Relaxed structures from a DFT study of the reaction Si2Cl6* → SiCl2SiCl3* + Cl* on Si-terminated CoSi2(111) precovered with 8.1 Cl per nm²

They can include metastable forms and reference structures, such as a clean host or a free molecule. Learned potentials proposed many of the starting structures, and made any amorphous part.

A slab (Cl9Co36Si72), relaxed in rev-vdW-DF2 with the first 54 atoms held:
117
Lattice="11.3475 0 0 -5.6737 9.8272 0 0 0 32.5" pbc="T T F"
Si 0 2.184 6
Si 3.783 2.184 6
Si 7.565 2.184 6
Si -1.891 5.46 6
Si 1.891 5.46 6
Si 5.674 5.46 6
Si -3.782 8.735 6
Si 0 8.735 6
Si 3.783 8.735 6
Co 1.891 1.092 6.772
Co 5.674 1.092 6.772
Co 9.456 1.092 6.772
Co 0 4.368 6.772
Co 3.783 4.368 6.772
Co 7.565 4.368 6.772
Co -1.891 7.643 6.772
Co 1.891 7.643 6.772
Co 5.674 7.643 6.772
Si 0 0 7.544
Si 3.783 0 7.544
Si 7.565 0 7.544
Si -1.891 3.276 7.544
Si 1.891 3.276 7.544
Si 5.674 3.276 7.544
Si -3.783 6.552 7.544
Si 0 6.552 7.544
Si 3.783 6.552 7.544
Si 1.891 1.092 9.088
Si 5.674 1.092 9.088
Si 9.456 1.092 9.088
Si 0 4.368 9.088
Si 3.783 4.368 9.088
Si 7.565 4.368 9.088
Si -1.891 7.643 9.088
Si 1.891 7.643 9.088
Si 5.674 7.643 9.088
Co 0 0 9.861
Co 3.783 0 9.861
Co 7.565 0 9.861
Co -1.891 3.276 9.861
Co 1.891 3.276 9.861
Co 5.674 3.276 9.861
Co -3.783 6.552 9.861
Co 0 6.552 9.861
Co 3.783 6.552 9.861
Si 0 2.184 10.633
Si 3.783 2.184 10.633
Si 7.565 2.184 10.633
Si -1.891 5.46 10.633
Si 1.891 5.46 10.633
Si 5.674 5.46 10.633
Si -3.782 8.735 10.633
Si 0 8.735 10.633
Si 3.783 8.735 10.633
Si 0.019 0.002 12.139
Si 1.902 3.266 12.131
Si 5.707 3.262 12.135
Si 0.022 6.522 12.145
Si 3.802 6.549 12.138
Si -1.868 9.803 12.129
Si 1.921 9.818 12.14
Si -1.862 3.263 12.152
Si -3.76 6.535 12.15
Co 3.811 2.16 12.99
Co 7.595 2.172 13.03
Co -1.873 5.434 13.023
Co 1.915 5.436 13.026
Co 5.708 5.443 12.993
Co -3.753 8.72 13.002
Co 0.031 8.706 13.008
Co 3.819 8.737 13.021
Co 0.024 2.184 13.052
Si 1.901 1.086 13.511
Si 5.673 1.069 13.509
Si 3.801 4.359 13.491
Si -1.885 7.628 13.544
Si 1.918 7.638 13.517
Si 5.68 7.64 13.536
Si 9.464 1.097 13.579
Si 0.006 4.379 13.612
Si 7.567 4.365 13.597
Si 3.083 2.595 15.219
Si 6.796 2.562 15.187
Si -0.706 9.148 15.241
Si -0.737 2.608 15.3
Si -2.564 5.82 15.263
Si 5.014 5.832 15.262
Si 1.212 5.887 15.292
Si -4.466 9.16 15.258
Si 3.113 9.17 15.313
Co 1.159 1.521 15.584
Co 4.926 1.499 15.602
Co 3.084 4.802 15.556
Co -2.609 8.033 15.648
Co 4.988 8.045 15.649
Co 1.194 8.087 15.569
Co 8.681 1.551 15.704
Co 6.876 4.715 15.787
Co -0.638 4.821 15.797
Si 6.881 6.95 16.487
Si 3.045 0.436 16.607
Si 6.798 0.398 16.613
Si 10.633 0.447 16.626
Si 1.306 3.654 16.599
Si 4.886 3.67 16.624
Si 3.068 6.974 16.591
Si -0.667 7.091 16.606
Si 8.165 3.335 17.196
Cl -1.43 4.355 17.867
Cl 6.794 0.089 18.649
Cl 3.045 0.366 18.672
Cl 10.674 0.413 18.694
Cl 1.431 3.588 18.664
Cl 4.656 3.757 18.669
Cl 3.117 6.952 18.657
Cl -0.642 7.19 18.676
Cl 7.647 3.032 19.19
